Computed values

[PBE] Hf3TaSi8 (space group C222): density of states N(E) averaged over approximately E_F ± 0.4 eV = 0.250 states/eV per atom
[LDA] TiNbB₄ (space group No. 164), neutral vacant B site (VB), 54-atom simulation cell: density of states N(E) averaged over approximately E_F ± 0.4 eV = 0.228 states/eV per atom
[PBEsol] bcc Fe: density of states N(E) averaged over approximately E_F ± 0.4 eV = 0.939 states/eV per atom, spin polarisation near the Fermi level = 34.38 %, max. atomic spin moment m_s = 2.186 μB [expt.: ordered moment 2.18 μB (for Fe, spin moment, 3d plus 4s, neutron diffraction)]
[PBEsol] Ni₆TlAlN₂ (space group No. 123): density of states N(E) averaged over approximately E_F ± 0.4 eV = 0.559 states/eV per atom